Simulation summary

Compound & Space group & System & Method & Remark & Enthalpy referenced to the rutile-type (P4₂/mnm) polymorph [meV per atom] \\
\hline
rutile MoO$_{2}$ & - & at 5 GPa, started as Pnnm & PET-OMat-S (machine-learned potential) & - & 0.000 \\
TaO$_{2}$ & I4$_{1}$/amd & at 6 GPa & PW91 & doubtful: it includes the strain energy of another functional's geometry & 13.24 \\